First-principles data

compound	case	method	remark	result
Ga replacing Hf near the interface of an amorphous HfO₂ layer on amorphous In₃GaZn₂O₈	5.8 Å into the amorphous HfO2 from interface 1, at a site bonded to 6 O	TASK	one site in one model; one charge is only metastable; involves a charge at which the stack's own anions bond to each other; the same calculation in HSE06 missed its lab check	Fermi level above the amorphous In₃GaZn₂O₈ VBM at which charge states +1 and -1 have equal formation energy -0.17 eV
N replacing O near the interface of an amorphous Al₂O₃ layer on amorphous In₃GaZn₂O₈	2.4 Å into the amorphous In3GaZn2O8 from interface 1, at a site bonded to 2 Ga + 1 Zn	HISS	one site in one model; the glass itself may hold the carrier; the same calculation in HSE06 missed its lab check	Fermi level above the amorphous In₃GaZn₂O₈ VBM at which charge states 0 and -1 have equal formation energy 2.93 eV